Computed values

chalcophanite (ZnMn3O7·3H2O) by r2SCAN+U+rVV10 => μ0M 0.63 T
tetragonal Ti2MnPt2CuGa2 (P-4m2, tetragonal) by DFT (r2SCAN) => titanium 3d density of states at the Fermi energy per eV per titanium atom 0.77, manganese 3d density of states at the Fermi energy per eV per manganese atom 0.91, platinum 5d density of states at the Fermi energy per eV per platinum atom 0.26, copper 3d density of states at the Fermi energy per eV per copper atom 0.030, gallium 4s density of states at the Fermi energy per eV per gallium atom 0.029, gallium 4p density of states at the Fermi energy per eV per gallium atom 0.16